DFT results

We ran r²SCAN+rVV10//rev-vdW-DF2 on TiI₄ on the N/Ti-terminated (100) surface of TiN (remark: the same calculation in rev-vdW-DF2 missed its lab check; an adsorbed state has a lower form, perhaps behind a barrier) and found that its surface binding energy of the adsorbate, Eb (negative if bound) is -2.62 eV and its energy of formation from Ti(s), HI(g) and H₂(g) is -7.39 eV.